Computed values

SrB2PtO6 (R-3) by HLE16 → ε∞ (isotropic average) 4.419, directionally averaged long-wavelength refractive index 2.102, signed birefringence (nε − nω) -0.551
AuGaSe2 (P42/m), +1% biaxial strain in the (110) plane by LDA → average volume per atom 27.2 Å³/atom
PtPd (I4₁/amd) by r2SCAN → DOS within ~0.2 eV of EF 1.868 states/eV per atom, average vF 2.833 10⁵ m/s, unscreened plasma energy averaged over polarisation directions 6.296 eV, ħω_p,ab 6.656 eV, ωp ∥ c 5.505 eV, directionally averaged resistivity–mean free path product 4.996 10⁻¹⁶ Ω m²
CsLuS2 (P63/mmc) by PBEsol → calculated E_gap 1.93 eV